Crystal & Space group & System & Theory & Remark & Result \\
\hline
c-silicon & - & substitutional iron atom, charge 0, spin 2, about Cs symmetry, nucleus: Si with 4 Si at 2.34 to 2.36 Å, 3.87 Å from the atom with the most spin, mean of 2 alike & PBEsol on HSE06 geometries & not a gapped ground state in this method & integrated spin magnetization in the atom's Voronoi volume 0.032 electrons \\
isolated neutral Sn–Xe atom pair & - & lowest-lying electronic state obtained & scalar-relativistic r2SCAN & - & HOMO level at 0.35 Å separation -2.00 eV; HOMO level at 0.4 Å separation -2.29 eV; HOMO level at 0.45 Å separation -5.19 eV; HOMO level at 0.5 Å separation -6.26 eV; HOMO level at 0.6 Å separation -4.97 eV; HOMO level at 0.7 Å separation -3.75 eV \\
gaseous IrCp(C2H4) & - & name: (cyclopentadienyl)(ethylene)iridium & binary-encounter-Bethe (BEB) theory on Hartree-Fock orbitals with an ωB97M-V threshold & not checked against measurements; Hartree-Fock's electronic state may differ from DFT's & total electron ionization (EI) cross-section maximum 22.5 Å²; energy of the electron-impact ionisation cross-section maximum 73 eV \\
α-cristobalite SiO$_2$(101) with a surface NH$_2$ density of 4.9 nm⁻² & - & reaction NH2* + BuSH → SBu* + NH3 (BuSH = butanethiol), 1.63 nm² surface unit cell & ωB97M-V//r2SCAN+rVV10 & not checked against measurements; the gaseous product is hardly bound there; the slab has a lower form; the surface is metastable, as it has a lower form & energy change of reaction from isolated reactants to adsorbed products 0.10 eV \\
amorphous InGaZnO$_4$ quenched at 270 K/ps & - & O atom (bonded to 3 Ga; 3.39 Å from the defect) at interstitial H (charge -1; as H on metal; nearest metals Zn at 1.7 Å, In at 1.9 Å, Ga at 2.9 Å, In at 3.1 Å and Ga at 3.5 Å) & r²SCAN & such values missed their lab check; a learned potential made the glass; usually not the lowest form at this charge; includes a lasting rearrangement of the glass & ¹⁷O C_Q 5.45 MHz; quadrupolar asymmetry parameter η$_Q$ 0.53 \\
the third transition state in the aqueous cleavage of the Si-O bond of Si(OH)F2-OSiH3 (a cluster model of SiO2) by HO2⁻ (keeping its O-O bond) & - & 3 further explicit waters, etchant at 1 mol/L, associative path; at this point: 2 H transfers & B3LYP-D4/C-PCM & - & length of the Si–O bond to the leaving group 1.840 Å; imaginary-mode frequency ν$_i$ (magnitude) 379 cm^-1 \\
a single Mo adatom on W(110) with Zn in a quarter of its top layer & - & - & transition-state theory on PBEsol with r2SCAN+rVV10's prefactor & not checked against measurements; the added element's arrangement is assumed & per-path rate constant for hopping in the lowest-barrier direction at 25 °C 8.6e-16 s⁻¹; per-path rate constant for hopping in the lowest-barrier direction at 100 °C 3.1e-10 s⁻¹; per-path rate constant for hopping in the lowest-barrier direction at 250 °C 0.00066 s⁻¹; per-path rate constant for hopping in the lowest-barrier direction at 400 °C 2.1 s⁻¹ \\
[Co(H$_3$SiO$_4$)(H$_2$O)$_5$]+ in aqueous media & - & octahedral, quartet, ligand bound by 1 O, protonated at O ×3; ligand, in any protonation state: silicate & B3LYP-D4/C-PCM with no outer waters & - & Co-O(ligand) coordination bond length 2.004 Å; r$_{min}$(Co–O$_{water}$) 2.142 Å; largest Co–O$_w$ bond distance 2.166 Å \\
freestanding (001)-oriented monoclinic ZrO$_2$ (P21/c) thin film with a thickness of 6 cation layers & - & in-plane lattice constants optimized, areas taken before relaxation, unpassivated & r2SCAN+rVV10 & not checked against measurements; the film left that phase as it relaxed, and what it became depends on the search & lower principal in-plane strain from the bulk's lattice (positive if tensile) -7.40 %; higher principal in-plane strain from the bulk's lattice (positive if tensile) 5.96 %; energy gained by relaxing the in-plane lattice 135.9 meV per cation \\
α-Al2O3 & R-3c & C on Al's site, charge +2, spin 1/2, about C1 symmetry, nucleus: C with 3 O at 1.29 to 1.30 Å, part of the defect, 2.85 Å from the atom with the most spin & r2SCAN on HSE06 geometries & in a test radical the isotropic part was over 25% off the all-electron value & isotropic ¹³C hyperfine coupling constant -0.07 MHz; anisotropic ¹³C HFC A$_{aniso}$ (A∥ = A$_{iso}$ + 2A_aniso) 0.70 MHz \\
Ir on Pt's site beside a vacancy of S in free-standing monolayer 1T-PtS2 & - & - & r2SCAN+rVV10 & - & q at E$_F$ = E$_{VBM}$ + E$_g$/2 0.00 e \\
gaseous InCl3 & - & - & RPBE//r2SCAN+rVV10 & only r2SCAN+rVV10 has a lab check's verdict & association energy of two monomers per dimer, negative if bound -0.77 eV \\
the reaction BHN(C(CH3)(NCH3))(CH3)* → Me-amd* + BH* on Ru(0001) & - & Me-amd: N,N'-dimethylacetamidinate & harmonic transition-state theory on optB88-vdW//rev-vdW-DF2 & the same calculation in rev-vdW-DF2 missed its lab check on barriers & base-10 logarithm of the forward reaction rate constant in s⁻¹ at 200 °C 3.7; base-10 logarithm of the forward reaction rate constant in s⁻¹ at 300 °C 5.6; base-10 logarithm of the forward reaction rate constant in s⁻¹ at 400 °C 7.0; log10(k$_{rev}$/s⁻¹) at 300 °C, per site at unit coverages 8.6 \\
thermal atomic layer deposition of Mo on the (321) face of molybdenum from allyldicarbonyl(cyclopentadienyl)molybdenum(II) and then N$_2$H$_4$ & - & doses: 10 Pa for 2 s then 100 Pa for 10 s, with 5 s purges & a mean-field microkinetic model on RPBE//rev-vdW-DF2 (worse than guessing on published processes) & this model missed its lab check; every site acts as a step edge in the model; the precursor already loosens a ligand as it lands; the model has no sink for the precursor's carbon, so any that stays limits growth; saturation is unsure, as dense layers rebuild the surface; no growth of Mo, with solid Mo2C favoured; that may be false, as this functional puts deposition too far uphill & net Mo growth per cycle at 100 °C 0.00 atoms/nm²; net Mo growth per cycle at 400 °C 0.017 atoms/nm² \\
zinc-blende Si$_{0.5}$Ge$_{0.5}$ & - & lithium hopping between interstitial positions, an ordered alloy, path: the lowest for long-range travel, charge +1 & r²SCAN & a rival form or path lies close; not checked against measurements & ΔV$_m$ (> 0 if the migration barrier rises under compression) 3.0 Å³; strain derivative of the migration barrier for biaxial strain in the (001) plane (tensile positive) -20 meV/%; smallest signed change in migration barrier per unit tensile strain over all orientations, uniaxial stress along [110] -21 meV/%; highest change in migration barrier per unit tensile strain over all orientations, uniaxial stress along [110] 1 meV/% \\
gaseous Ge(OH)⁺ & - & singlet, cation of: hydroxogermanium & ωB97X-D3(BJ) & - & Ge-O internuclear distance 1.664 Å \\
isolated neutral K–Xe atom pair & - & for the lowest state found, signed by the polarity of the xenon end & scalar-relativistic r2SCAN & - & electric dipole moment at an internuclear distance of 2 Å -0.06 D; electric dipole moment at an internuclear distance of 2.2 Å 1.04 D; electric dipole moment at an internuclear distance of 2.4 Å 1.87 D; electric dipole moment at an internuclear distance of 2.6 Å 2.39 D; electric dipole moment at an internuclear distance of 2.8 Å 2.63 D; electric dipole moment at an internuclear distance of 3 Å 2.67 D \\
amorphous InGaZnO_x (In/Ga/Zn molar ratio 1/1/2) & - & Zn atom (bonded to 4 O; 2.76 Å from the defect) at an O vacancy holding two H (charge +2; as one H on metal and a hydroxyl; the missing O was bonded to 2 In and 2 Zn; nearest metals In at 2.0 Å, Zn at 2.5 Å, In at 2.8 Å, Zn at 3.1 Å and Zn at 3.5 Å) & LAK on r2SCAN geometries & such values missed their lab check; a learned potential made the glass & ⁶⁷Zn NQCC (C_Q) -27.4 MHz \\
gas-phase dissociative ionization e⁻ + SiHMe3 → SiHMe2 + CH3⁺ + 2 e⁻ & - & - & B2GP-PLYP-D3(BJ)//ωB97X-D3(BJ) & not checked against measurements & thermochemical onset at 0 K 13.56 eV \\
bilayer van der Waals heterostructure of PtSe$_2$ on SnS$_2$ with parallel AbC BcA stacking & - & sites labeled bottom to top, uppercase for anions and lowercase for cations, strained to the same lattice parameter & optB86b-vdW & not checked against measurements; sensitive to the choice of valence shells & stacking energy relative to AbC AbC 0.75 meV per unit cell; interlayer gap Δz between the interfacial atomic planes 2.923 Å \\
MoF$_6$/cubic TaN(100) adsorption system (bare surface, distorted) & - & coverage 0.65 per nm², reacted: split into MoF5 (on N and Ta) and F (on Ta), 1 Mo-F bond opened & r2SCAN+rVV10 & this method missed its lab check; the thin slab distorts; the surface is metastable, as it has a lower form; other products may be lower & energy of reactive adsorption from the gas phase, negative for exothermic adsorption -5.89 eV \\
amorphous MoO3 with 4.1 OH per nm² (a model of molybdenum's native oxide) & - & reaction Ru(tmm)(CO)3 → Ru(tmm)(CO)2* + CO (Ru(tmm)(CO)3 = tricarbonyl(trimethylenemethane)ruthenium) at a full inhibitor layer of acetic acid (bound by AcOH + OH* → C2H3O2* + H2O; 4.1 per nm²), 1.46 nm² cell, gas at 10 Pa & transition-state theory on r2SCAN+rVV10 & not checked against measurements; a structure isn't fully relaxed; from a constrained structure, not a true saddle; one patch of a glass that a learned potential made; the reference layer relaxed to a lower form; with estimated vibrations & activation energy for reaction out of the adsorbed state from the Arrhenius equation at 250 °C 1.77 eV; log10 of the pre-exponential factor for the reaction from the adsorbed state in s⁻¹ at 250 °C 13.5; lg(k/s⁻¹) for the reaction starting from the adsorbed state, 250 °C -3.6; log10 of the backward rate constant (s⁻¹) at 250 °C 6.7 \\
hafnon (hafnium orthosilicate) & - & hydrogen interstitial defect paired with a hydrogen interstitial defect, charge -1, spin 1/2, about C2 symmetry, nucleus: H with 1 H at 1.24 Å and 1 Si at 1.58 Å, part of the defect and with the most spin, mean of 2 alike & HSE06 & this charge is never the stable one & isotropic ¹H HFCC a$_{iso}$ 557 MHz; electron–nuclear dipolar coupling A$_{dip}$ of ¹H (A∥ = A$_{iso}$ + 2A_dip) 8.35 MHz; integrated spin magnetization in the atom's Voronoi volume 0.327 electrons; PAW-sphere s spin population of the atom 0.142 electrons; site-projected net spin of p character (PAW sphere) 0.004 electrons \\
amorphous InGaZnO_x (In/Ga/Zn molar ratio 3/1/2) & - & O atom (bonded to 3 In; 2.73 Å from the defect) at an O vacancy holding one H (charge -1; as H on metal; the missing O was bonded to 2 In, 1 Ga and 1 Zn; nearest metals Ga at 1.9 Å, Zn at 1.9 Å, In at 2.1 Å, In at 2.3 Å and In at 3.7 Å) & HSE06 on r2SCAN geometries & such values missed their lab check; a learned potential made the glass; metals trap two of the electrons, and in HSE06 such forms are almost never as stable as charge +1 & ¹⁷O C_Q 5.21 MHz \\
α-Ga2O3 & R-3c & Si on O's site & r2SCAN with HSE06 band edges & a further charge may be stable & highest thermodynamically stable charge state 6 e \\
van der Waals heterostructure of monolayer SnSe$_2$ on polar monolayer Ga$_2$Se$_3$ (α-In$_2$Se$_3$ structure) & - & SnSe$_2$ (1×1) on the four-coordinate face of the polar monolayer (1×1), the latter strained to match and polarized toward the interface & r2SCAN+rVV10 & not checked against measurements; rough, as the gap is nearly or fully closed & valence band edge position E$_V$ relative to E$_{vac}$ above the slab (at 0.33 of the path from Γ to M) -5.286 eV; layer-resolved VBM weight (layer 1, numbered bottom to top) 100 %; layer-resolved VBM weight (layer 2, numbered bottom to top) 0.00 %; CBM energy at the M point referenced to the top-surface vacuum level -5.226 eV; CBM weight on layer 1 from the bottom 4 %; CBM weight on layer 2 from the bottom 96 % \\
ordered Na$_{0.5}$Li$_{2.5}$Sn$_2$ & No. 160 & geometry optimized at the r²SCAN level & r²SCAN & - & average Fermi velocity 5.56 ×10⁵ m/s \\
alpha-gallium(III) nitride & - & native nitrogen interstitial paired with an aluminum atom occupying a gallium lattice site, charge +1, spin 1, about Cs symmetry, nucleus: Ga with 4 N at 1.90 to 1.98 Å, 2.68 Å from the atom with the most spin & DD-PBE0 on HSE06 geometries & the isotropic part lacks core polarization & A$_{iso}$(⁶⁹Ga) 46.9 MHz; axial hyperfine coupling constant b of ⁶⁹Ga (with A∥ = a + 2b) 11.4 MHz \\
bare, unpassivated (110) RuAl & - & surface Ru atom (bonded to H, 6 Al and 4 Ru; 0.1 Å above the adsorbate-free surface's top heavy atom) beside reacted SiH(NMe2)3 (split into C6H18N3Si (on Ru) and H (on Ru)), adsorbate coverage of 1.00 per nm² & PBEsol ΔSCF on r2SCAN+rVV10 geometries & its lab check passed, but had no case like this; other products may be lower & E$_B$(Ru 3d5/2) − E$_B$(substrate Ru 3d5/2) -0.09 eV \\
gaseous Ge(hmds) & - & name: (bis(trimethylsilyl)amido)germanium & ωB97X-D3(BJ) & - & q$_{Hirshfeld}$(Ge) 0.17 e; Hirshfeld charge on the bis(trimethylsilyl)amido ligand -0.17 e; Hirshfeld spin population ρ$_{spin}$(Ge) 0.81; Hirshfeld spin population on the bis(trimethylsilyl)amido ligand 0.19 \\
Br atom transfer from adsorbed SiBr$_2$N(CH$_3$)$_2$ to the Si-terminated Mo$_3$Si(110) surface, leaving SiBrN(CH$_3$)$_2$* & - & - & RPBE//rev-vdW-DF2 & no saddle was found on the path & ΔE$_{max}$ of the proposed path vs. adsorbed reactant 0.05 eV \\
the aqueous cleavage of the In-O bond of In(OH)2(H2O)-OIn(OH)2(H2O) (a cluster model of In2O3) by H2SO4 & - & 3 further explicit waters, etchant at 1 mol/L, its parts already together, a path on which the metal first binds the new group & r2SCAN-D4/SMD//B3LYP-D4 & this method missed its lab check; the change with temperature is unreliable; the metal has fewer neighbors than in many solids, so may react far more easily than its film; the metal may hold too few waters; ωB97M-V's barriers on metals are below measured ones; forms with a further bridge, which can be much lower, were left out & per-bond log10 TST rate (rate in s⁻¹) for 1 M preassociated etchant at T = 80 °C 4.7; per-bond log10 TST rate (rate in s⁻¹) for 1 M preassociated etchant at T = 160 °C 6.1 \\